formula; case; functional; remark; isotropic ⁷³Ge hyperfine coupling a [MHz]; axial ⁷³Ge hyperfine coupling b (A∥ = a + 2b) [MHz]
Ge; C at a substitutional site paired with N at a substitutional site (CGe–NGe), at the measured lattice, charge -2, spin 1/2, about C1 symmetry, nucleus: Ge with 4 Ge at 2.45 to 2.54 Å, 5.61 Å from the atom with the most spin; r²SCAN on HSE06 geometries; "probably depends on the cell's size; rough, as it's sensitive to the k-mesh; the isotropic part lacks core polarization"; -25.7; -3.46
rutile GeO2; substitutional F on the O site paired with substitutional N on the O site (FO–NO), charge +1, spin 1/2, about C2v symmetry, nucleus: Ge with 4 O at 1.81 to 1.89 Å, 1 N at 1.89 Å and 1 F at 2.07 Å, 1.89 Å from the atom with the most spin, mean of 2 alike; HSE06 hybrid DFT; the isotropic part lacks core polarization; 22.8; 0.49